Calculations on a Zn atom (bonded to 4 O at 1.90 to 2.10 Å) in amorphous InGaZnO4 of low density (5.53 g/cm³) (defect-free, quenched sample 8) with HSE06 on r2SCAN geometries (remark: such values missed their lab check; a learned potential made the glass) yield a ⁶⁷Zn quadrupolar coupling constant C_Q of 25.4 MHz.